DFT results

Q: What does PBEsol ΔSCF on r2SCAN+rVV10 geometries give for a Se atom (bonded to 2 H, and to Ni of the surface) of intact adsorbed H2Se on bare NiAl(110) (coverage 1.08 per nm²) (remark: not checked against measurements; at best metastable, as a reacted form is lower)?
A: The core-level Se 3d5/2 binding-energy shift (relative to Se bonded to 2 H in gaseous H2Se, after adding the adsorbate-free surface's work function) is -1.48 eV.

Q: What does PBEsol ΔSCF on r2SCAN+rVV10 geometries give for a Se atom (bonded to 2 H, and to Ru of the surface) of intact adsorbed H2Se on (2×2)-O/Ru(0001) (0.25 ML, hcp hollow) (0.99 nm⁻² coverage) (remark: not checked against measurements; at best metastable, as a reacted form is lower)?
A: The core-level Se 3d5/2 binding-energy shift (relative to Se bonded to 2 H in gaseous H2Se, after adding the adsorbate-free surface's work function) is -1.21 eV.